DFT results

Task: estimate the rev-vdW-DF2 result for ordered Sn₀.₇₅Ge₀.₂₅O (Cm, no. 8).
Answer: hole effective mass (harmonic mean over directions) 1.004 m₀

Q: What does PET-OMat-S (machine-learned potential) give for NiZnO₂ (Cm, no. 8) (remark: not the ground state)?
A: The Hill shear modulus is 21.83 GPa, the VRH Young's modulus is 61.90 GPa, the ω_max(Γ) of the simulation cell is 502.8 cm^-1, the Poisson's ratio νH in the Hill approximation is 0.418, the speed of sound (longitudinal, polycrystalline) is 5.410 km/s and the transverse wave speed cT in a polycrystalline solid is 2.032 km/s.

Q: What does PBEsol give for Na₄AgAlSn₂ (C2/m, no. 12) (+2% uniaxial strain along [001])?
A: The a-axis lattice constant is 7.788 Å, the lattice parameter b is 9.519 Å, the lattice parameter c is 5.665 Å, the D_calc is 3.674 g/cm³, the average distance from each atom to its closest neighbor is 2.953 Å and the shortest bond length from Ag to its first coordination sphere is 2.761 Å.

Q: What does rSCAN give for Li₄PCl (R3̄m, no. 166) (-1% biaxial strain in the (0001) plane)?
A: The calculated lowest direct bandgap is 1.076 eV.